First-principles data

Mn_Co in orthorhombic TiTaRuCo (No. 47) (1 in every 8 substituted) was studied in DFT-PBEsol, where its energy of substitution equals -0.3 eV. Within PET-OMat-S (machine-learned potential), Ge_Si (5-fold site) in tetragonal YIrSi3 (No. 107) (1 in every 15 substituted) is found to have an energy of substitution of 0.3 eV. Pt substituting for Ni in Ni2In3 (P-3m1) (1 in 12) was studied in DFT-r2SCAN, where its energy of substitution equals -0.8 eV. Within DFT-r2SCAN, Hf_Co in L12 TaCo3 (No. 221) (1 in every 24 substituted) (remark: doubtful) is found to have an energy of substitution of 1.3 eV.